Computed values

| Compound | Symmetry | Functional | Result |
|---|---|---|---|
| TaBO4 | I41/a | HSE06 | calculated direct band gap 4.90 eV |
| Li₂KBr₃ | P4̄m2 | r2SCAN+rVV10 | calculated direct band gap 5.24 eV |
| Ta₂ZnS₄ | Pnnm | HSE06 | calculated direct band gap 1.23 eV |
| CdAuLaAs₂ | P3m1 | HSE06 | calculated direct band gap 0.60 eV |
| LiBeAs | R3m | HSE06 | calculated direct band gap 2.66 eV |
| RuSr₂H₄ | I4/mmm | HSE06 | calculated direct band gap 0.77 eV |
| Mn₃La₂N₄ | P1̄ | r2SCAN | calculated direct band gap 0.65 eV |
| α-Zr₂N₂S | - | HSE06 | calculated direct band gap 2.62 eV |
| MoVInO₇ | R3 | r2SCAN | calculated direct band gap 3.81 eV |
| ZnLiRbSe₂ | I4̄m2 | HSEsol | calculated direct band gap 2.91 eV; calculated density 4.44 g cm⁻³; energy above the convex hull of competing phases -37 meV atom⁻¹ |
| InBiTl₂O₄ | C2/c | HSE06 | calculated direct band gap 1.91 eV |
| cubic Rb2GeF6 | Fm-3m | PBE0 | calculated direct band gap 9.42 eV; calculated density 3.64 g cm⁻³; energy above the convex hull of competing phases -63 meV atom⁻¹ |
| TlLiO | P4/nmm | HSE06 | calculated direct band gap 1.88 eV |
| Cs2ScGaS4 | C2 | HSE06 | calculated direct band gap 3.92 eV; calculated density 3.10 g cm⁻³; energy above the convex hull of competing phases 41 meV atom⁻¹ |
| TiCu₂O₃ | P2₁/m | HSE06 | calculated direct band gap 2.53 eV; calculated density 4.79 g cm⁻³ |
| Sn₃Bi₂Sr₂I₁₀ | R3̄m | HSE06 | calculated direct band gap 0.45 eV |
| TlLaSe2 | I41/amd | HSEsol | calculated direct band gap 1.84 eV; calculated density 6.93 g cm⁻³; energy above the convex hull of competing phases 63 meV atom⁻¹ |
| RhCrTeO₆ | P4₂nm | r2SCAN+U | calculated direct band gap 0.93 eV |
| Ba₃Ge₂O₇ | C2 | HSE06 | calculated direct band gap 5.65 eV; calculated density 5.45 g cm⁻³; energy above the convex hull of competing phases 54 meV atom⁻¹ |
| Ra2BaWO6 | R-3 | HSE06 | calculated direct band gap 4.27 eV |
| Ti₂HfN₃Cl₃ | Aea2 | HSE06 | calculated direct band gap 1.96 eV |
| (NO2)CoNF4 | P2/m | r2SCAN+U+rVV10 | calculated direct band gap 2.70 eV |
| MnMgO₂ | R3̄m | PBE | calculated direct band gap 1.32 eV |
| Cd₃K₂RbSb₃ | P6̄2m | HSEsol | calculated direct band gap 0.76 eV; calculated density 4.53 g cm⁻³; energy above the convex hull of competing phases 40 meV atom⁻¹ |
| V₅Mg₄O₉ | C2/m | r2SCAN+U | calculated direct band gap 2.20 eV |
| HfAl₂Be₂BaO₈ | P3̄ | HSE06 | calculated direct band gap 6.42 eV; calculated density 5.71 g cm⁻³; energy above the convex hull of competing phases 106 meV atom⁻¹ |
| MgNa₂GeO₄ | Pc | HSE06 | calculated direct band gap 5.26 eV |
| orthorhombic cesium strontium chloride | Pnma | HSE06 | calculated direct band gap 6.63 eV |
| HfLuCsO₄ | P1̄ | HSE06 | calculated direct band gap 5.35 eV |
| Co₂Nb₂GeSi | R3m | HSE06 | calculated direct band gap 1.74 eV |
| IrInCdS₄ | Imma | HSE06 | calculated direct band gap 1.99 eV |
| Cr₂ZnO₂Cl₄ | P2₁/c | r2SCAN+rVV10 | calculated direct band gap 1.77 eV |